Computed values

Calculations on monoclinic Pd2Ni2SiGe3 [Pm, No. 6] (biaxially strained by +1% in the (001) plane) with PBE yield a density of states N(E) averaged over approximately EF ± 0.2 eV of 0.289 states/eV per atom.

With PBEsol, we obtain for tetragonal Cd5S3Se2 [I-4m2, No. 119] a bulk modulus of 58 GPa.

With PBEsol, we obtain for a 2D sheet of Ga4Te2SeS (+1% uniaxial strain along the shortest lattice vector) a cell parameter a of 3.902 angstrom, a length of lattice vector b of 6.625 angstrom, an average distance from each atom to its closest neighbor of 2.459 angstrom, a height difference Δz between the highest and lowest atoms of 5.156 angstrom, a shortest Te–neighbor distance in the first coordination shell of 2.631 angstrom and a maximum distance from Te to its first-shell neighbors of 2.664 angstrom.

Calculations on a sheet of MoSSe (+1% biaxial strain in its plane) with r2SCAN yield a strain energy per atom of 2.704 meV/atom and an average in-plane stress (tensile positive) of 1.531 N/m.

With AM05, we obtain for triclinic HfTa2Nb2C5 [P-1, No. 2] (C2/m-ordered) (remark: doubtful: it includes the strain energy of another functional's geometry) a ΔE relative to the Cm configuration of 0.089 meV/atom.

With PET-MAD-S 1.6+D3(BJ) (machine-learned potential), we obtain for monoclinic YIn2GaN4 [Cm, No. 8] a bulk modulus of 137 GPa.

With MACE-MPA-0 (machine-learned potential), we obtain for tetragonal RuCu [P4/mmm, No. 123] (remark: without LO-TO splitting) a highest Γ-point phonon frequency of 220 1/cm.

With PBEsol, we obtain for NbTaC2 [R-3m] (on the lattice of HfTaC2) a density of states N(E) averaged over approximately EF ± 0.2 eV of 0.379 states/eV per atom.